DFT results

When VCl2 [C2/m] is calculated with r2SCAN+D3(BJ), the minimum first-shell coordination distance d_min of Cl is 2.472 Å and the longest Cl bond length in the first coordination shell is 2.478 Å.